We ran r2SCAN on AgNi₂SbTe₄ in I4̄2m and found that its N(E) within ~0.2 eV of E_F is 0.685 states/eV per atom, its Hill shear modulus is 9.60 GPa, its Young's modulus (Voigt–Reuss–Hill average) is 27.23 GPa, its C11 is 66.30 GPa, its C12 is 49.07 GPa and its C13 is 49.66 GPa. We ran HSE06 on Ni2Ge in P63/mmc and found that its N(E) within ~0.2 eV of E_F is 0.363 states/eV per atom. When Ta₃Os in Pm3̄n ([110] axis strained uniaxially by +1.5%) is calculated with BLYP, the N(E) within ~0.2 eV of E_F is 0.614 states/eV per atom. We ran LDA on W₂Mo₂CrN₅ in P3m1 and found that its N(E) within ~0.2 eV of E_F is 0.641 states/eV per atom. We ran PBEsol on CaCuFeGe₂ in I4̄m2 (under biaxial strain of +2.4% in the (001) plane, other dimensions fixed) (remark: not the ground state) and found that its N(E) within ~0.2 eV of E_F is 0.672 states/eV per atom, its spin polarization ratio near the Fermi energy is -32.79 %, its largest on-site spin moment is 2.117 μB, its E(ε) − E(0) is 10.05 meV/atom and its average in-plane stress (tensile positive) is 3.987 GPa. When Zr₃S₂Te₄ in P3m1 is calculated with vdW-DF-C09, the N(E) within ~0.2 eV of E_F is 0.211 states/eV per atom. We ran r2SCAN on SbB4P5 in R3m and found that its N(E) within ~0.2 eV of E_F is 0.093 states/eV per atom. When SrSi₆ in P4/mmm is calculated with LDA, the N(E) within ~0.2 eV of E_F is 0.544 states/eV per atom. When Rh₄Zn₃P in I4/mmm is calculated with PBEsol, the N(E) within ~0.2 eV of E_F is 0.258 states/eV per atom, the Hill shear modulus is 70.75 GPa, the Young's modulus (Voigt–Reuss–Hill average) is 191.1 GPa, the C11 is 336.0 GPa, the C12 is 158.1 GPa and the C13 is 161.7 GPa. We ran MS-B86bl on SnTaMoS₆ in P3m1 and found that its N(E) within ~0.2 eV of E_F is 0.333 states/eV per atom. When Ta₂Ni₂Au in P4/mbm is calculated with AM05, the N(E) within ~0.2 eV of E_F is 0.904 states/eV per atom. When Pb2H3I in P-3m1 is calculated with v2-sregTM, the N(E) within ~0.2 eV of E_F is 0.030 states/eV per atom. When Nb3TaVN5 in Cm is calculated with PBEsol (remark: doubtful: the average over energy may be far from the value at the Fermi level itself, and can even change the other way), the N(E) within ~0.2 eV of E_F is 0.143 states/eV per atom. We ran PBEsol+SOC on Ni₈AgAu in P2/m and found that its N(E) within ~0.2 eV of E_F is 1.571 states/eV per atom, its largest on-site spin moment is 0.664 μB and its largest single-atom μ_orb (magnitude) is 0.055 μB. When Nb₅Ir₄Pd in P4/mmm ([001] axis strained uniaxially by +1%) is calculated with MS0, the N(E) within ~0.2 eV of E_F is 0.802 states/eV per atom. We ran BEEF-vdW on ScPd6Bi in P4/mmm and found that its N(E) within ~0.2 eV of E_F is 0.358 states/eV per atom.